Relaxed structures from a DFT study of these cases:
- a 2-atom Ag cluster on bare RuAl(110)
- a single Ag adatom on bare RuAl(110)
- a 3-atom Ag cluster on bare RuAl(110)
- a 4-atom Ag cluster on bare RuAl(110)
- a 5-atom Ag cluster on bare RuAl(110)
- a 6-atom Ag cluster on bare RuAl(110)

They can include metastable forms and reference structures, such as a clean host or a free molecule. Learned potentials proposed many of the starting structures, and made any amorphous part.

A slab (Ag4Al32Ru32), relaxed in RPBE with the first 32 atoms held:
68
Lattice="11.9071 0 0 -5.9535 8.4196 0 0 0 24.8" pbc="T T F"
Al 1.488 0 2
Al 4.465 0 2
Al 7.442 0 2
Al 10.419 0 2
Ru 0 2.105 2
Ru 2.977 2.105 2
Ru 5.954 2.105 2
Ru 8.93 2.105 2
Al -1.488 4.21 2
Al 1.488 4.21 2
Al 4.465 4.21 2
Al 7.442 4.21 2
Ru -2.977 6.315 2
Ru 0 6.315 2
Ru 2.977 6.315 2
Ru 5.954 6.315 2
Ru 0 0 4.105
Ru 2.977 0 4.105
Ru 5.954 0 4.105
Ru 8.93 0 4.105
Al -1.488 2.105 4.105
Al 1.488 2.105 4.105
Al 4.465 2.105 4.105
Al 7.442 2.105 4.105
Ru -2.977 4.21 4.105
Ru 0 4.21 4.105
Ru 2.977 4.21 4.105
Ru 5.954 4.21 4.105
Al -4.465 6.315 4.105
Al -1.488 6.315 4.105
Al 1.488 6.315 4.105
Al 4.465 6.315 4.105
Al 4.465 0.004 6.228
Ru 5.965 2.106 6.249
Ru 8.93 2.101 6.248
Al -1.498 4.214 6.219
Al 1.489 4.212 6.25
Al 4.47 4.212 6.248
Al 7.445 4.212 6.225
Ru -2.98 6.321 6.241
Ru -0.001 6.317 6.246
Ru 2.975 6.313 6.247
Al 1.491 8.416 6.232
Al 4.469 8.415 6.231
Al 1.484 0.004 6.257
Ru -0.011 2.108 6.252
Ru 2.978 2.109 6.253
Ru 5.959 6.314 6.252
Al 1.483 2.105 8.384
Al 4.474 2.086 8.398
Al 7.445 2.09 8.432
Al 10.412 2.106 8.433
Ru -0.031 4.217 8.387
Ru 2.99 4.247 8.424
Ru 5.973 4.204 8.41
Ru 8.923 4.208 8.367
Al -1.495 6.302 8.403
Al 1.486 6.306 8.427
Al 4.481 6.307 8.423
Al 7.436 6.315 8.435
Ru -2.96 8.384 8.393
Ru -0.003 8.401 8.363
Ru 2.988 8.41 8.369
Ru 5.938 8.41 8.422
Ag 1.539 0.604 10.7
Ag 1.474 3.596 10.691
Ag 4.427 3.588 10.712
Ag 2.882 2.167 12.623

A slab (Ag5Al32Ru32), relaxed in PBEsol with the first 32 atoms held:
69
Lattice="11.9071 0 0 -5.9535 8.4196 0 0 0 24.8" pbc="T T F"
Al 1.488 0 2
Al 4.465 0 2
Al 7.442 0 2
Al 10.419 0 2
Ru 0 2.105 2
Ru 2.977 2.105 2
Ru 5.954 2.105 2
Ru 8.93 2.105 2
Al -1.488 4.21 2
Al 1.488 4.21 2
Al 4.465 4.21 2
Al 7.442 4.21 2
Ru -2.977 6.315 2
Ru 0 6.315 2
Ru 2.977 6.315 2
Ru 5.954 6.315 2
Ru 0 0 4.105
Ru 2.977 0 4.105
Ru 5.954 0 4.105
Ru 8.93 0 4.105
Al -1.488 2.105 4.105
Al 1.488 2.105 4.105
Al 4.465 2.105 4.105
Al 7.442 2.105 4.105
Ru -2.977 4.21 4.105
Ru 0 4.21 4.105
Ru 2.977 4.21 4.105
Ru 5.954 4.21 4.105
Al -4.465 6.315 4.105
Al -1.488 6.315 4.105
Al 1.488 6.315 4.105
Al 4.465 6.315 4.105
Al 7.453 0 6.221
Ru 0.011 2.11 6.178
Ru 2.96 2.107 6.183
Ru 5.932 2.101 6.175
Ru 8.958 2.107 6.175
Al -1.487 4.221 6.194
Al 1.489 4.218 6.161
Al 4.466 4.212 6.191
Al 7.441 4.21 6.208
Ru -2.982 6.314 6.213
Ru 0.003 6.322 6.214
Ru 2.982 6.315 6.206
Ru 5.953 6.313 6.206
Al -4.472 8.416 6.169
Al -1.493 8.416 6.182
Al 4.467 8.415 6.171
Al 7.439 2.08 8.158
Ru 5.949 8.403 8.245
Ru 5.891 0.019 8.318
Ru 9.024 0.02 8.322
Al -1.409 2.133 8.28
Al 1.486 2.076 8.304
Al 4.388 2.125 8.278
Ru -2.955 4.183 8.314
Ru 0.056 4.225 8.251
Ru 2.93 4.221 8.251
Ru 5.928 4.186 8.316
Al -1.495 6.28 8.339
Al 4.467 6.286 8.333
Al 7.435 6.294 8.324
Al 1.507 6.376 8.309
Ru -3.002 8.4 8.262
Ag 8.862 2.101 10.326
Ag 5.989 2.131 10.363
Ag 7.43 4.562 10.545
Ag -1.463 8.14 10.54
Ag 1.446 8.086 10.53

A slab (Ag5Al32Ru32), relaxed in PBEsol with the first 32 atoms held:
69
Lattice="11.9071 0 0 -5.9535 8.4196 0 0 0 24.8" pbc="T T F"
Al 1.488 0 2
Al 4.465 0 2
Al 7.442 0 2
Al 10.419 0 2
Ru 0 2.105 2
Ru 2.977 2.105 2
Ru 5.954 2.105 2
Ru 8.93 2.105 2
Al -1.488 4.21 2
Al 1.488 4.21 2
Al 4.465 4.21 2
Al 7.442 4.21 2
Ru -2.977 6.315 2
Ru 0 6.315 2
Ru 2.977 6.315 2
Ru 5.954 6.315 2
Ru 0 0 4.105
Ru 2.977 0 4.105
Ru 5.954 0 4.105
Ru 8.93 0 4.105
Al -1.488 2.105 4.105
Al 1.488 2.105 4.105
Al 4.465 2.105 4.105
Al 7.442 2.105 4.105
Ru -2.977 4.21 4.105
Ru 0 4.21 4.105
Ru 2.977 4.21 4.105
Ru 5.954 4.21 4.105
Al -4.465 6.315 4.105
Al -1.488 6.315 4.105
Al 1.488 6.315 4.105
Al 4.465 6.315 4.105
Al 4.473 0.01 6.166
Al 7.434 0.009 6.165
Ru 0 2.092 6.207
Ru 2.977 2.105 6.202
Ru 5.954 2.118 6.207
Ru 8.93 2.105 6.204
Al -1.479 4.201 6.165
Al 1.48 4.201 6.166
Al 4.463 4.216 6.199
Al 7.444 4.216 6.2
Ru -2.95 6.315 6.182
Ru 0 6.315 6.186
Ru 2.95 6.315 6.182
Ru 5.954 6.315 6.202
Al -4.463 8.414 6.199
Al 4.463 8.414 6.2
Ru -0.001 4.217 8.241
Ru 0.001 8.412 8.241
Ru 3.033 0.013 8.27
Ru 8.871 0.013 8.269
Al 1.478 2.086 8.318
Al 4.476 2.123 8.317
Al 7.43 2.126 8.318
Al 10.431 2.083 8.318
Ru -2.917 4.196 8.269
Ru 2.921 4.197 8.27
Ru 5.95 4.261 8.332
Al -4.375 6.312 8.261
Al -1.476 6.316 8.311
Al 1.476 6.313 8.311
Al 4.375 6.317 8.261
Ru 5.956 8.368 8.332
Ag 5.954 6.313 10.38
Ag 1.451 0.332 10.516
Ag 10.456 0.332 10.512
Ag 4.502 3.874 10.515
Ag 7.405 3.873 10.511

A slab (Ag5Al32Ru32), relaxed in PBEsol with the first 32 atoms held:
69
Lattice="11.9071 0 0 -5.9535 8.4196 0 0 0 24.8" pbc="T T F"
Al 1.488 0 2
Al 4.465 0 2
Al 7.442 0 2
Al 10.419 0 2
Ru 0 2.105 2
Ru 2.977 2.105 2
Ru 5.954 2.105 2
Ru 8.93 2.105 2
Al -1.488 4.21 2
Al 1.488 4.21 2
Al 4.465 4.21 2
Al 7.442 4.21 2
Ru -2.977 6.315 2
Ru 0 6.315 2
Ru 2.977 6.315 2
Ru 5.954 6.315 2
Ru 0 0 4.105
Ru 2.977 0 4.105
Ru 5.954 0 4.105
Ru 8.93 0 4.105
Al -1.488 2.105 4.105
Al 1.488 2.105 4.105
Al 4.465 2.105 4.105
Al 7.442 2.105 4.105
Ru -2.977 4.21 4.105
Ru 0 4.21 4.105
Ru 2.977 4.21 4.105
Ru 5.954 4.21 4.105
Al -4.465 6.315 4.105
Al -1.488 6.315 4.105
Al 1.488 6.315 4.105
Al 4.465 6.315 4.105
Al 1.486 0.005 6.171
Al 4.457 0.001 6.185
Al 7.45 0.001 6.187
Al 10.421 0.004 6.17
Ru 0 2.105 6.198
Ru 2.977 2.105 6.206
Ru 5.954 2.105 6.198
Ru 8.93 2.105 6.206
Al -1.496 4.209 6.186
Al 1.496 4.209 6.185
Al 4.468 4.205 6.171
Al 7.44 4.206 6.17
Ru -2.995 6.315 6.192
Ru 0 6.315 6.194
Ru 2.995 6.314 6.192
Ru 5.954 6.315 6.197
Ru -0.003 0.002 8.244
Ru 5.956 4.208 8.244
Al -1.495 6.313 8.247
Al 1.495 6.316 8.247
Ru 2.965 0.011 8.284
Ru 8.946 0.01 8.285
Ru 5.951 0.065 8.279
Al 1.497 2.093 8.344
Al 4.457 2.117 8.343
Al 7.451 2.112 8.343
Al 10.41 2.098 8.343
Ru 0.002 4.144 8.279
Ru 2.989 4.199 8.285
Ru 8.915 4.199 8.285
Al -4.463 6.317 8.336
Al 4.463 6.312 8.336
Ag -1.441 4.867 10.468
Ag 1.443 4.87 10.469
Ag -1.443 7.759 10.469
Ag 1.441 7.762 10.468
Ag -0.001 6.315 12.288

A slab (Ag5Al32Ru32, net moment 0.5 μB), relaxed in r2SCAN+rVV10 with the first 32 atoms held:
69
Lattice="11.9071 0 0 -5.9535 8.4196 0 0 0 24.8" pbc="T T F"
Al 1.488 0 2
Al 4.465 0 2
Al 7.442 0 2
Al 10.419 0 2
Ru 0 2.105 2
Ru 2.977 2.105 2
Ru 5.954 2.105 2
Ru 8.93 2.105 2
Al -1.488 4.21 2
Al 1.488 4.21 2
Al 4.465 4.21 2
Al 7.442 4.21 2
Ru -2.977 6.315 2
Ru 0 6.315 2
Ru 2.977 6.315 2
Ru 5.954 6.315 2
Ru 0 0 4.105
Ru 2.977 0 4.105
Ru 5.954 0 4.105
Ru 8.93 0 4.105
Al -1.488 2.105 4.105
Al 1.488 2.105 4.105
Al 4.465 2.105 4.105
Al 7.442 2.105 4.105
Ru -2.977 4.21 4.105
Ru 0 4.21 4.105
Ru 2.977 4.21 4.105
Ru 5.954 4.21 4.105
Al -4.465 6.315 4.105
Al -1.488 6.315 4.105
Al 1.488 6.315 4.105
Al 4.465 6.315 4.105
Ru 0.01 2.11 6.187
Ru 2.961 2.107 6.19
Ru 5.933 2.101 6.181
Ru 8.955 2.106 6.18
Al -1.491 4.22 6.197
Al 1.49 4.217 6.165
Al 4.467 4.212 6.195
Al 7.441 4.211 6.21
Ru -2.981 6.317 6.213
Ru 0.003 6.317 6.217
Ru 2.982 6.312 6.208
Ru 5.953 6.316 6.209
Al -4.471 8.417 6.17
Al -1.491 8.415 6.189
Al 1.495 8.418 6.219
Al 4.467 8.415 6.176
Al 7.436 2.083 8.153
Ru 9.015 0.02 8.337
Al -1.419 2.129 8.266
Al 1.488 2.079 8.294
Al 4.395 2.123 8.263
Ru -2.957 4.183 8.342
Ru 0.05 4.219 8.282
Ru 2.933 4.221 8.286
Ru 5.931 4.188 8.343
Al -1.497 6.281 8.316
Al 4.468 6.289 8.313
Al 7.436 6.291 8.304
Al 1.506 6.375 8.288
Ru -3.007 8.402 8.291
Ru 5.954 8.406 8.277
Ru 5.894 0.016 8.358
Ag 8.863 2.103 10.348
Ag 5.98 2.128 10.387
Ag 7.43 4.586 10.595
Ag -1.473 8.103 10.591
Ag 1.456 8.063 10.58

A slab (Ag5Al32Ru32), relaxed in RPBE with the first 32 atoms held:
69
Lattice="11.9071 0 0 -5.9535 8.4196 0 0 0 24.8" pbc="T T F"
Al 1.488 0 2
Al 4.465 0 2
Al 7.442 0 2
Al 10.419 0 2
Ru 0 2.105 2
Ru 2.977 2.105 2
Ru 5.954 2.105 2
Ru 8.93 2.105 2
Al -1.488 4.21 2
Al 1.488 4.21 2
Al 4.465 4.21 2
Al 7.442 4.21 2
Ru -2.977 6.315 2
Ru 0 6.315 2
Ru 2.977 6.315 2
Ru 5.954 6.315 2
Ru 0 0 4.105
Ru 2.977 0 4.105
Ru 5.954 0 4.105
Ru 8.93 0 4.105
Al -1.488 2.105 4.105
Al 1.488 2.105 4.105
Al 4.465 2.105 4.105
Al 7.442 2.105 4.105
Ru -2.977 4.21 4.105
Ru 0 4.21 4.105
Ru 2.977 4.21 4.105
Ru 5.954 4.21 4.105
Al -4.465 6.315 4.105
Al -1.488 6.315 4.105
Al 1.488 6.315 4.105
Al 4.465 6.315 4.105
Ru 0.009 2.11 6.228
Ru 2.963 2.106 6.234
Ru 5.94 2.101 6.236
Ru 8.948 2.104 6.231
Al 1.49 4.218 6.223
Al 4.471 4.212 6.25
Al -4.469 8.418 6.224
Al -1.485 8.417 6.249
Al 4.463 8.417 6.231
Al -1.495 4.218 6.251
Al 7.441 4.21 6.264
Ru -2.981 6.316 6.258
Ru 0.001 6.318 6.261
Ru 2.982 6.316 6.253
Ru 5.953 6.315 6.252
Al 1.488 8.418 6.286
Al 7.438 2.075 8.286
Ru 9.004 0.013 8.441
Al -1.427 2.126 8.365
Al 1.489 2.086 8.398
Al 4.406 2.126 8.367
Ru 0.039 4.217 8.367
Ru 2.945 4.222 8.369
Ru 5.946 4.194 8.445
Ru 8.937 4.188 8.443
Al -1.499 6.28 8.419
Al 4.473 6.293 8.423
Al 7.436 6.306 8.405
Al 1.502 6.364 8.392
Ru -2.995 8.408 8.382
Ru 5.953 8.412 8.358
Ru 5.89 0.009 8.487
Ag 5.94 2.139 10.593
Ag 8.933 2.111 10.558
Ag 7.429 4.672 10.781
Ag -1.518 8.011 10.781
Ag 1.488 7.995 10.773

A slab (Ag5Al32Ru32, net moment 0.2 μB), relaxed in r2SCAN+rVV10 with the first 32 atoms held:
69
Lattice="11.9071 0 0 -5.9535 8.4196 0 0 0 24.8" pbc="T T F"
Al 1.488 0 2
Al 4.465 0 2
Al 7.442 0 2
Al 10.419 0 2
Ru 0 2.105 2
Ru 2.977 2.105 2
Ru 5.954 2.105 2
Ru 8.93 2.105 2
Al -1.488 4.21 2
Al 1.488 4.21 2
Al 4.465 4.21 2
Al 7.442 4.21 2
Ru -2.977 6.315 2
Ru 0 6.315 2
Ru 2.977 6.315 2
Ru 5.954 6.315 2
Ru 0 0 4.105
Ru 2.977 0 4.105
Ru 5.954 0 4.105
Ru 8.93 0 4.105
Al -1.488 2.105 4.105
Al 1.488 2.105 4.105
Al 4.465 2.105 4.105
Al 7.442 2.105 4.105
Ru -2.977 4.21 4.105
Ru 0 4.21 4.105
Ru 2.977 4.21 4.105
Ru 5.954 4.21 4.105
Al -4.465 6.315 4.105
Al -1.488 6.315 4.105
Al 1.488 6.315 4.105
Al 4.465 6.315 4.105
Al 1.486 0.004 6.175
Al 4.459 0.001 6.188
Al 7.449 0.001 6.189
Al 10.421 0.003 6.174
Ru 0 2.105 6.199
Ru 2.977 2.105 6.204
Ru 5.954 2.105 6.198
Ru 8.93 2.105 6.204
Al -1.495 4.209 6.189
Al 1.495 4.209 6.188
Al 4.468 4.206 6.175
Al 7.439 4.207 6.174
Ru -2.993 6.315 6.2
Ru 0 6.315 6.205
Ru 2.993 6.315 6.2
Ru 5.954 6.315 6.208
Al -1.496 6.314 8.247
Al 1.496 6.316 8.247
Ru 2.967 0.011 8.305
Ru 8.943 0.011 8.306
Ru 11.905 0.001 8.274
Ru 5.952 0.066 8.311
Al 1.497 2.093 8.315
Al 4.456 2.117 8.314
Al 7.451 2.114 8.314
Al 10.409 2.096 8.314
Ru 0.001 4.144 8.311
Ru 2.987 4.199 8.305
Ru 5.955 4.21 8.274
Ru 8.918 4.199 8.306
Al -4.461 6.317 8.327
Al 4.461 6.313 8.327
Ag -1.448 4.865 10.514
Ag 1.45 4.867 10.515
Ag -1.45 7.762 10.515
Ag 1.449 7.764 10.514
Ag 0 6.315 12.355

A slab (Ag5Al32Ru32), relaxed in RPBE with the first 32 atoms held:
69
Lattice="11.9071 0 0 -5.9535 8.4196 0 0 0 24.8" pbc="T T F"
Al 1.488 0 2
Al 4.465 0 2
Al 7.442 0 2
Al 10.419 0 2
Ru 0 2.105 2
Ru 2.977 2.105 2
Ru 5.954 2.105 2
Ru 8.93 2.105 2
Al -1.488 4.21 2
Al 1.488 4.21 2
Al 4.465 4.21 2
Al 7.442 4.21 2
Ru -2.977 6.315 2
Ru 0 6.315 2
Ru 2.977 6.315 2
Ru 5.954 6.315 2
Ru 0 0 4.105
Ru 2.977 0 4.105
Ru 5.954 0 4.105
Ru 8.93 0 4.105
Al -1.488 2.105 4.105
Al 1.488 2.105 4.105
Al 4.465 2.105 4.105
Al 7.442 2.105 4.105
Ru -2.977 4.21 4.105
Ru 0 4.21 4.105
Ru 2.977 4.21 4.105
Ru 5.954 4.21 4.105
Al -4.465 6.315 4.105
Al -1.488 6.315 4.105
Al 1.488 6.315 4.105
Al 4.465 6.315 4.105
Al 1.486 0.005 6.223
Al 10.421 0.004 6.222
Ru 0 2.108 6.246
Ru 5.954 2.102 6.246
Al -1.492 4.211 6.247
Al 1.492 4.211 6.246
Al 4.468 4.205 6.223
Al 7.44 4.205 6.223
Ru 5.954 6.315 6.246
Al -1.492 8.419 6.246
Al 1.492 8.418 6.247
Ru 2.977 2.105 6.254
Ru 8.931 2.105 6.254
Ru -2.991 6.315 6.251
Ru 0 6.315 6.258
Ru 2.991 6.315 6.251
Ru -0.001 0.006 8.359
Ru 2.959 0.009 8.398
Ru 5.953 0.049 8.414
Ru 8.95 0.009 8.399
Al 1.495 2.102 8.433
Al 4.459 2.108 8.433
Al 7.449 2.105 8.432
Al 10.412 2.104 8.433
Ru 0.001 4.16 8.414
Ru 2.995 4.201 8.398
Ru 5.955 4.204 8.358
Ru 8.91 4.201 8.399
Al -1.498 6.314 8.383
Al 1.498 6.316 8.383
Al 4.47 6.313 8.435
Al 7.437 6.316 8.435
Ag -1.476 4.825 10.709
Ag 1.479 4.827 10.709
Ag -1.478 7.803 10.71
Ag 1.477 7.805 10.709
Ag 0 6.315 12.644

A slab (Ag6Al32Ru32), relaxed in PBEsol with the first 32 atoms held:
70
Lattice="11.9071 0 0 -5.9535 8.4196 0 0 0 24.8" pbc="T T F"
Al 1.488 0 2
Al 4.465 0 2
Al 7.442 0 2
Al 10.419 0 2
Ru 0 2.105 2
Ru 2.977 2.105 2
Ru 5.954 2.105 2
Ru 8.93 2.105 2
Al -1.488 4.21 2
Al 1.488 4.21 2
Al 4.465 4.21 2
Al 7.442 4.21 2
Ru -2.977 6.315 2
Ru 0 6.315 2
Ru 2.977 6.315 2
Ru 5.954 6.315 2
Ru 0 0 4.105
Ru 2.977 0 4.105
Ru 5.954 0 4.105
Ru 8.93 0 4.105
Al -1.488 2.105 4.105
Al 1.488 2.105 4.105
Al 4.465 2.105 4.105
Al 7.442 2.105 4.105
Ru -2.977 4.21 4.105
Ru 0 4.21 4.105
Ru 2.977 4.21 4.105
Ru 5.954 4.21 4.105
Al -4.465 6.315 4.105
Al -1.488 6.315 4.105
Al 1.488 6.315 4.105
Al 4.465 6.315 4.105
Al 1.489 0.001 6.12
Al 7.441 0.009 6.135
Al 4.468 0.006 6.212
Al 10.416 0.006 6.21
Ru -0.004 2.103 6.221
Ru 2.98 2.102 6.219
Ru 5.951 2.106 6.22
Ru 8.934 2.107 6.22
Al -1.475 4.209 6.152
Al 1.489 4.204 6.198
Al 4.454 4.208 6.152
Al 7.44 4.203 6.197
Ru -2.968 6.314 6.195
Ru 0.014 6.319 6.197
Ru 2.962 6.318 6.198
Ru 5.945 6.313 6.194
Al 7.444 6.196 8.229
Al -1.483 6.396 8.241
Al 4.457 6.403 8.241
Ru 0.144 0.039 8.279
Ru 2.83 0.042 8.283
Ru 6.067 0.007 8.277
Ru 8.813 0.014 8.27
Al 1.488 2.236 8.349
Ru -2.883 4.155 8.27
Ru -0.074 4.215 8.271
Ru 3.058 4.211 8.274
Ru 5.858 4.159 8.277
Al 1.491 6.224 8.348
Al 4.457 2.011 8.377
Al 10.431 2.015 8.381
Al 7.438 2.182 8.361
Ag 7.446 4.64 10.441
Ag -1.605 7.922 10.397
Ag 4.569 7.945 10.394
Ag -1.652 5.038 10.484
Ag 4.638 5.06 10.487
Ag -4.472 7.496 10.522

A slab (Ag6Al32Ru32), relaxed in PBEsol with the first 32 atoms held:
70
Lattice="11.9071 0 0 -5.9535 8.4196 0 0 0 24.8" pbc="T T F"
Al 1.488 0 2
Al 4.465 0 2
Al 7.442 0 2
Al 10.419 0 2
Ru 0 2.105 2
Ru 2.977 2.105 2
Ru 5.954 2.105 2
Ru 8.93 2.105 2
Al -1.488 4.21 2
Al 1.488 4.21 2
Al 4.465 4.21 2
Al 7.442 4.21 2
Ru -2.977 6.315 2
Ru 0 6.315 2
Ru 2.977 6.315 2
Ru 5.954 6.315 2
Ru 0 0 4.105
Ru 2.977 0 4.105
Ru 5.954 0 4.105
Ru 8.93 0 4.105
Al -1.488 2.105 4.105
Al 1.488 2.105 4.105
Al 4.465 2.105 4.105
Al 7.442 2.105 4.105
Ru -2.977 4.21 4.105
Ru 0 4.21 4.105
Ru 2.977 4.21 4.105
Ru 5.954 4.21 4.105
Al -4.465 6.315 4.105
Al -1.488 6.315 4.105
Al 1.488 6.315 4.105
Al 4.465 6.315 4.105
Al 4.465 0.003 6.217
Ru -0.015 2.112 6.181
Ru 2.951 2.103 6.175
Ru 5.98 2.103 6.175
Ru 8.945 2.112 6.182
Al -1.489 4.224 6.153
Al 1.489 4.219 6.198
Al 4.465 4.209 6.197
Al 7.442 4.219 6.199
Ru -2.981 6.324 6.211
Ru 0.004 6.323 6.211
Ru 2.979 6.313 6.215
Ru 5.952 6.313 6.215
Al -4.475 8.418 6.175
Al 1.498 8.418 6.175
Al 4.465 8.416 6.171
Al 4.465 2.065 8.157
Ru -2.902 4.216 8.249
Ru -0.074 4.216 8.249
Ru 2.894 0.02 8.311
Ru 6.037 0.02 8.311
Al 1.41 2.143 8.279
Al 7.521 2.143 8.28
Al 10.419 2.051 8.306
Ru 2.977 4.178 8.313
Ru 5.953 4.178 8.313
Al 1.494 6.259 8.348
Al 4.465 6.308 8.336
Al 7.436 6.259 8.347
Al -1.488 6.388 8.3
Ru 2.981 8.399 8.264
Ru 5.95 8.399 8.264
Ag 3.02 2.112 10.361
Ag 5.909 2.114 10.36
Ag -1.488 8.093 10.54
Ag 4.465 4.556 10.557
Ag -4.398 8.088 10.553
Ag 1.421 8.097 10.553

A slab (Ag6Al32Ru32), relaxed in PBEsol with the first 32 atoms held:
70
Lattice="11.9071 0 0 -5.9535 8.4196 0 0 0 24.8" pbc="T T F"
Al 1.488 0 2
Al 4.465 0 2
Al 7.442 0 2
Al 10.419 0 2
Ru 0 2.105 2
Ru 2.977 2.105 2
Ru 5.954 2.105 2
Ru 8.93 2.105 2
Al -1.488 4.21 2
Al 1.488 4.21 2
Al 4.465 4.21 2
Al 7.442 4.21 2
Ru -2.977 6.315 2
Ru 0 6.315 2
Ru 2.977 6.315 2
Ru 5.954 6.315 2
Ru 0 0 4.105
Ru 2.977 0 4.105
Ru 5.954 0 4.105
Ru 8.93 0 4.105
Al -1.488 2.105 4.105
Al 1.488 2.105 4.105
Al 4.465 2.105 4.105
Al 7.442 2.105 4.105
Ru -2.977 4.21 4.105
Ru 0 4.21 4.105
Ru 2.977 4.21 4.105
Ru 5.954 4.21 4.105
Al -4.465 6.315 4.105
Al -1.488 6.315 4.105
Al 1.488 6.315 4.105
Al 4.465 6.315 4.105
Al 1.496 0.004 6.212
Ru -0.023 2.105 6.178
Ru 3.008 2.104 6.176
Ru 5.965 2.105 6.173
Ru 8.91 2.105 6.184
Al -1.496 4.211 6.194
Al 1.496 4.206 6.212
Al 4.471 4.218 6.181
Al 7.438 4.22 6.159
Ru -2.975 6.319 6.21
Ru 0.001 6.304 6.212
Ru 2.978 6.311 6.21
Ru 5.954 6.325 6.212
Al -1.483 8.411 6.182
Al 1.485 8.41 6.158
Al 4.458 8.418 6.194
Al 1.481 2.105 8.161
Ru 5.989 4.227 8.243
Ru 0.038 8.403 8.243
Ru 3.039 0.033 8.315
Ru 11.868 0.029 8.322
Al 4.556 2.104 8.281
Al 7.438 2.107 8.303
Al 10.329 2.104 8.278
Ru -0.04 4.181 8.322
Ru 3.04 4.176 8.314
Ru 8.873 4.229 8.27
Al -1.493 6.328 8.335
Al 1.499 6.261 8.316
Al 4.46 6.303 8.334
Al -4.455 6.367 8.317
Ru 2.918 8.402 8.268
Ag 2.908 2.106 10.326
Ag 0.009 2.106 10.405
Ag -1.466 4.531 10.524
Ag 1.445 4.541 10.544
Ag -4.509 8.089 10.545
Ag 4.485 8.102 10.522

A slab (Ag6Al32Ru32), relaxed in PBEsol with the first 32 atoms held:
70
Lattice="11.9071 0 0 -5.9535 8.4196 0 0 0 24.8" pbc="T T F"
Al 1.488 0 2
Al 4.465 0 2
Al 7.442 0 2
Al 10.419 0 2
Ru 0 2.105 2
Ru 2.977 2.105 2
Ru 5.954 2.105 2
Ru 8.93 2.105 2
Al -1.488 4.21 2
Al 1.488 4.21 2
Al 4.465 4.21 2
Al 7.442 4.21 2
Ru -2.977 6.315 2
Ru 0 6.315 2
Ru 2.977 6.315 2
Ru 5.954 6.315 2
Ru 0 0 4.105
Ru 2.977 0 4.105
Ru 5.954 0 4.105
Ru 8.93 0 4.105
Al -1.488 2.105 4.105
Al 1.488 2.105 4.105
Al 4.465 2.105 4.105
Al 7.442 2.105 4.105
Ru -2.977 4.21 4.105
Ru 0 4.21 4.105
Ru 2.977 4.21 4.105
Ru 5.954 4.21 4.105
Al -4.465 6.315 4.105
Al -1.488 6.315 4.105
Al 1.488 6.315 4.105
Al 4.465 6.315 4.105
Al 4.47 0.004 6.181
Al 7.442 0.012 6.167
Al 10.4 0.003 6.176
Ru 0.001 2.097 6.206
Ru 2.978 2.098 6.208
Ru 5.955 2.113 6.205
Ru 8.931 2.113 6.208
Al -1.483 4.206 6.181
Al 1.488 4.199 6.167
Al 4.447 4.207 6.177
Al 7.455 4.215 6.198
Ru -2.96 6.314 6.195
Ru 0.014 6.315 6.177
Ru 2.959 6.315 6.188
Ru 5.941 6.315 6.187
Al -4.452 8.415 6.198
Ru 5.987 0.023 8.246
Ru 0.034 4.187 8.247
Ru 8.909 0.013 8.282
Ru 11.863 0.047 8.268
Al 1.516 2.078 8.335
Al 4.443 2.077 8.348
Al 7.469 2.131 8.336
Al 10.396 2.133 8.349
Ru -2.941 4.247 8.31
Ru 2.956 4.198 8.281
Ru 5.91 4.163 8.268
Al -1.402 6.314 8.277
Al 1.492 6.315 8.314
Al 4.441 6.315 8.254
Al 7.382 6.315 8.252
Ru -2.94 8.382 8.309
Ag -2.967 6.316 10.353
Ag 1.39 0.218 10.523
Ag 7.343 3.993 10.524
Ag 4.529 4.847 10.481
Ag 4.529 7.784 10.482
Ag 6.503 6.316 11.669

A slab (Ag6Al32Ru32), relaxed in PBEsol with the first 32 atoms held:
70
Lattice="11.9071 0 0 -5.9535 8.4196 0 0 0 24.8" pbc="T T F"
Al 1.488 0 2
Al 4.465 0 2
Al 7.442 0 2
Al 10.419 0 2
Ru 0 2.105 2
Ru 2.977 2.105 2
Ru 5.954 2.105 2
Ru 8.93 2.105 2
Al -1.488 4.21 2
Al 1.488 4.21 2
Al 4.465 4.21 2
Al 7.442 4.21 2
Ru -2.977 6.315 2
Ru 0 6.315 2
Ru 2.977 6.315 2
Ru 5.954 6.315 2
Ru 0 0 4.105
Ru 2.977 0 4.105
Ru 5.954 0 4.105
Ru 8.93 0 4.105
Al -1.488 2.105 4.105
Al 1.488 2.105 4.105
Al 4.465 2.105 4.105
Al 7.442 2.105 4.105
Ru -2.977 4.21 4.105
Ru 0 4.21 4.105
Ru 2.977 4.21 4.105
Ru 5.954 4.21 4.105
Al -4.465 6.315 4.105
Al -1.488 6.315 4.105
Al 1.488 6.315 4.105
Al 4.465 6.315 4.105
Al 10.429 0.005 6.199
Ru 0.015 2.105 6.194
Ru 2.992 2.105 6.176
Ru 5.937 2.104 6.191
Ru 8.917 2.105 6.191
Al -1.477 4.205 6.2
Al 1.493 4.214 6.181
Al 4.464 4.221 6.163
Al 7.427 4.212 6.18
Ru -2.977 6.306 6.207
Ru 0.002 6.308 6.208
Ru 2.977 6.323 6.207
Ru 5.956 6.322 6.208
Al -4.46 8.416 6.18
Al -1.49 8.408 6.163
Al 1.473 8.417 6.181
Ru 3.008 4.234 8.245
Ru -2.943 8.396 8.244
Ru 0.039 0.037 8.307
Al 1.577 2.104 8.264
Al 4.464 2.106 8.312
Al 7.415 2.104 8.271
Al 10.362 2.106 8.255
Ru 0.041 4.175 8.311
Ru 5.923 4.221 8.273
Ru 8.889 4.25 8.276
Al -1.463 6.284 8.326
Al 1.466 6.296 8.347
Al 4.492 6.344 8.325
Al 7.418 6.335 8.348
Ru -0.032 8.408 8.276
Ru 2.939 8.381 8.278
Ag 0.04 2.105 10.346
Ag 7.483 0.557 10.482
Ag 7.479 3.642 10.48
Ag -1.57 4.467 10.522
Ag 4.39 8.155 10.521
Ag 9.461 2.101 11.502
